Calculated properties

Within GLLB-SC, Mg3CdO4 [Pm-3m, cubic] (-1% biaxial strain in the (001) plane) is found to have an electron effective mass m* of 0.32 m0.

Within GGA-PBE, BaCaHf2O6 [Pm, monoclinic] is found to have an electron effective mass m* of 0.56 m0.